DFT results

KPF6 (space group R-3) by r²SCAN shifted to the HSE06 gap → refractive index at 589 nm (across c) 1.38, refractive index at 589 nm (along c) 1.39